First-principles data

* 4H-SiC, substitutional Sr impurity at the Si site (Sr_{Si}), 4H polytype, quasi-cubic (k) Si site, charge -2: PBEsol (partly with r²SCAN force constants) + T-matrix (remark: not checked against measurements; the defect's scattering is probably a little low; a charged defect's resonance can depend on the cell's size; from a small supercell, whose images affect the defect strongly) lowest resonant phonon-scattering frequency (sharp or broad, from the scattering phase shifts) 3.0 THz